| Compound | Symmetry | Functional | Volume [Å³/atom] |
|---|---|---|---|
| In3Al3P4As2 | P3m1 | MS0 | 24.0 |